reaction H3PO4 + Si(SiH3)(OSiH3)3 → Si(SiH3)(OSiH3)2(OP(O)(OH)2) + SiH3(OH) in aqueous solution, purely implicit solvation in pure water, undissociated molecules at 1 M / PBE0-D3(BJ)/SMD//B3LYP-D4 (remark: checked against only a few measurements) / reaction Gibbs energy Δ_rG at 25 °C 14.4 kJ mol⁻¹
non-crystalline In-Zn oxide of metal composition In:Zn = 1:3, O atom (neighbours Zn at 1.94 Å (which has 4 O), Zn at 1.98 Å (4 O), In at 2.14 Å (5 O), In at 2.49 Å (6 O); 2.4 Å from the defect) at interstitial H (charge -1; as H on metal; nearest metals Zn at 1.7 Å, In at 1.9 Å, Zn at 2.2 Å, In at 2.5 Å and Zn at 2.9 Å) / LAK ΔSCF on r2SCAN geometries (remark: not checked against measurements; a learned potential made the glass; usually not the lowest form at this charge; without the cell's charged background, about 0.2 eV higher per unit of positive charge) / ΔBE(O 1s) relative to the O mean in the defect-free film -0.51 eV
Co thermal ALD process Co(CH2CHCH2)(CO)3/O2/CH3OH on Co(0001), doses: 10 Pa for 2 s then 100 Pa for 10 s then 100 Pa for 10 s, with 5 s purges / a mean-field microkinetic model on rev-vdW-DF2 (worse than guessing on published processes) (remark: this model missed its lab check; may miss an oxide, with no Hubbard U; the model has no sink for the precursor's carbon, so any that stays limits growth; saturation is unsure, as dense layers rebuild the surface; self-limited growth) / net areal density of Co atoms added per cycle at 100 °C 1.7 atoms/nm² / net areal density of Co atoms added per cycle at 200 °C 5.0 atoms/nm² / net areal density of Co atoms added per cycle at 300 °C 6.3 atoms/nm² / net areal density of Co atoms added per cycle at 400 °C 7.3 atoms/nm²
hydroxylated (101) face of α-cristobalite SiO2 with 4.9 OH nm⁻² present as single silanols, band of the Si-Cl stretch of Cl bonded to Si (one mode per cell) at the reacting site after the step O-H* + SiMe3Cl → O-SiMe2Cl* + CH4, 1.6 nm² supercell / rev-vdW-DF2 (remark: the product may have lower forms) / mean bond length ⟨r⟩ of the stretching bonds 2.127 Å
wurtzite gallium nitride, complex of a substitutional B impurity at the Ga site and a substitutional Mn impurity at the Ga site, charge 0, spin 2, about C1 symmetry, nucleus: Ga with 4 N at 1.95 to 1.96 Å, 3.18 Å from the atom with the most spin / r2SCAN on HSE06 geometries (remark: the sign means little, as η is near 1) / ⁶⁹Ga quadrupole coupling constant 1.63 MHz
corundum (aluminum oxide), complex of a substitutional Y impurity at the Al site and a substitutional Y impurity at the Al site, charge +1, spin 1/2, about C1 symmetry, nucleus: O with 3 Al at 1.88 to 2.01 Å and 1 Y at 2.51 Å, with the most spin / DD-PBE0 on HSE06 geometries / ¹⁷O Fermi contact term -54.3 MHz / A_dip(¹⁷O) (A∥ = A_iso + 2A_dip) -103 MHz / ¹⁷O NQCC -10.8 MHz / atomic spin population (Voronoi partitioning) 0.639 electrons
Y/H co-substituted polar orthorhombic HfO2, Y at 3.12% of the cation sublattice and H at 1.56% of the anion sublattice, zero stress, single Hf31YO63H SQS, single domain, axis 1 ∥ long axis, axis 3 ∥ P (fluorite reference) / r2SCAN (remark: not checked against measurements) / piezoelectric strain constant d33 -1.6 pm/V / piezoelectric strain constant d31 -3.5 pm/V / piezoelectric strain constant d32 -1.7 pm/V / piezoelectric strain constant d15 -3.0 pm/V / piezoelectric strain constant d24 6.4 pm/V / effective piezoelectric coefficient d33,f of a clamped film along c -3.08 pm/V
titanium monosilicide in Pnma, no. 62, vacancy-mediated Au diffusion, on the Ti site, paired with a V_Ti, axes b < c < a / r2SCAN / net atomic charge of Au from Bader analysis, lowest-energy state -0.89 e / magnetic moment of Au in the lowest-energy state 0 μB / relaxation volume in the lowest-energy state 2.8 Å3 / closest Au-Si contact in the lowest-energy structure 2.38 Å / closest Au-Ti contact in the lowest-energy structure 3.06 Å
C-type yttria, substitutional N impurity at the O site, spin magnetic moments of 1 and 2 μB in charge states +4 and +3, respectively, metastable in charge state +3 / DD-r2SCAN (remark: it has rearranged away from the named sites; one charge is never the lowest (negative U); such barriers missed their lab check, and real ones can be far lower) / Marcus electron-capture barrier, q = +4 1.11 eV
formation of OsO3(OH)I from OsO4 and HI via gas-phase addition / transition-state theory with Eckart tunneling on r2SCAN-D4//ωB97X-D3(BJ) (remark: not checked against measurements; may be far slower at low pressure) / log10 k at 100 °C (high-pressure limit, k in cm³ molecule⁻¹ s⁻¹) -21.1 / log10 k at 200 °C (high-pressure limit, k in cm³ molecule⁻¹ s⁻¹) -19.3 / log10 k at 300 °C (high-pressure limit, k in cm³ molecule⁻¹ s⁻¹) -18.1 / log10 k at 400 °C (high-pressure limit, k in cm³ molecule⁻¹ s⁻¹) -17.2
B diffusion along the coincidence interface of Rh(111) with Si-terminated 3C-SiC(111), domain-matched at 4:3 surface unit cells, 30° twist, SiC carrying strains of 0.7% and 0.7% / r2SCAN (remark: this method missed its lab check; an idealized interface) / energy difference between substitutional B and the most stable state of B there 1.08 eV / relative energy of interstitial B, referenced to the most stable B state there 0.00 eV
zinc orthostannate in P4_122, no. 91, substitutional Se impurity at the O site, site 8d, CN = 3 Zn + 1 Sn, d_avg = 2.04 Å, growth limit giving the lowest formation energy, Δμ(Se) = 0 eV and Δμ(O) = -1.58 eV vs. the pure elements / r2SCAN with HSE06 band edges (remark: not checked against measurements) / formation energy in the +2 charge state with the Fermi level at the valence band maximum -0.38 eV / formation energy in the +1 charge state with the Fermi level at the valence band maximum 0.68 eV / formation energy in the 0 charge state with the Fermi level at the valence band maximum 2.17 eV / formation energy with the Fermi level at midgap 2.17 eV